DFT results

| formula | space group | case | measured | functional | remark | result |
|---|---|---|---|---|---|---|
| ZnGaPO | Pca21 | - | - | SevenNet-l3i5 (machine-learned potential) | - | volume 16 Å³/atom |
| YSI | Pmmn, No. 59 | - | - | rev-vdW-DF2 | - | volume 34 Å³/atom |
| La$_{2}$MgCa | Fm$\bar{3}$m, No. 225 | - | - | MACE-MPA-0 (machine-learned potential) | - | formation energy 0.0 eV/atom |
| Zn$_{2}$CaCs$_{2}$Se$_{3}$S | Cm, No. 8 | - | - | r2SCAN+rVV10 | - | electron effective mass 0.29 m_e |
| Nb$_{8}$Te$_{3}$S | I4mm, No. 107 | - | - | rVV10 | - | bulk modulus 65 GPa |
| AuCrZr$_{2}$ | Fm$\bar{3}$m, No. 225 | keeping the Zr$_{2}$MoAu lattice | - | HSE06 | - | computed band gap 0.0 eV |
| InAuBaGe$_{2}$ | I4mm, No. 107 | - | - | PBEsol | - | lowest optical phonon at the zone centre (negative if imaginary) 52.60 cm⁻¹; resistivity from phonons at 300 K (in the basal plane) 13.78 μΩ cm; resistivity from phonons at 300 K (along c) 29.16 μΩ cm; electron-phonon coupling constant λ 0.413; electrons' mean free path at 300 K 10.13 nm |
| FeMoV$_{2}$ | Fm$\bar{3}$m, No. 225 | - | - | vdW-DF | - | lowest optical phonon at the zone centre (negative if imaginary) 223.1 cm⁻¹ |
| ScLaSe$_{2}$O$_{2}$ | Aea2, No. 41 | - | - | HISS | - | computed band gap 1.6 eV |
| RuSrTeO$_{6}$ | P312, No. 149 | [0001] axis strained uniaxially by -1.6% | - | r2SCAN | without LO-TO splitting | highest zone-center phonon 677 cm-1 |
| AuCs$_{3}$IBr | Imm2, No. 44 | - | - | r2SCAN+SOC | - | volume 52 Å³/atom |
| WIn2SbO8 | Cmmm | - | - | r2SCAN-L | - | density of states within about 0.4 eV of the Fermi level 0.121 states/eV per atom |
| SnCuY$_{3}$S$_{7}$ | P6$_{3}$, No. 173 | (0001) in-plane biaxial strain of +3% | - | AM05 | - | computed smallest direct gap 1.823 eV |
| WTaGeSi$_{3}$ | P4mm, No. 99 | - | - | HSE06 | - | bulk modulus 207 GPa |
| AgCa$_{2}$LiF$_{6}$ | R3, No. 146 | - | - | r2SCAN | - | static dielectric constant 10 |
| thortveitite-type In$_{2}$Ge$_{2}$O$_{7}$ | - | (001) in-plane biaxial strain of +1.5%, no out-of-plane cell relaxation | unstrained In2Ge2O7 (C2/m): band gap = 4.43 eV | r2SCAN0 | - | computed band gap 4.7 eV |
| Ni$_{2}$FeTe$_{4}$ | C2/m, No. 12 | P = 2.5 GPa | - | r2SCAN | - | lattice constant a 12.34 Å; lattice constant b 3.871 Å; lattice constant c 6.584 Å; density 8.354 g/cm³; mean distance to the nearest neighbour 2.551 Å; shortest distance from Te to its first shell of neighbours 2.540 Å |
| Zn$_{2}$LiNaRb$_{2}$O$_{4}$ | Cm, No. 8 | - | - | PBE0-1/3+SOC | - | computed smallest direct gap 4.810 eV |
| Cd$_{3}$ZnIr$_{2}$Sr$_{2}$ | Pm, No. 6 | - | - | HSE06 | - | volume 25 Å³/atom |
| GaZrSc$_{2}$ | Pmm2, No. 25 | - | - | HISS | - | density of states within about 0.2 eV of the Fermi level 0.470 states/eV per atom; mean Fermi velocity 3.576 10⁵ m/s |
| Ru$_{3}$TaGe$_{2}$ | P4/mmm, No. 123 | [001] axis strained uniaxially by +1.6% | - | PBEsol | - | mean transverse strain -0.554 % |
| Sc3GeS2 | P-3m1 | - | - | HSE06 | - | volume 19 Å³/atom |
| SnCd$_{4}$Se$_{5}$ | I4/mmm, No. 139 | [110] axis strained uniaxially by -1% | - | LDA | - | density of states within about 0.2 eV of the Fermi level 0.195 states/eV per atom; energy relative to the unstrained cell 0.701 meV/atom; uniaxial stress, positive in tension -1.072 GPa |
| Au$_{3}$MnS$_{4}$ | I$\bar{4}$2m, No. 121 | - | - | LDA | - | magnetic moment 0.2 μB/atom |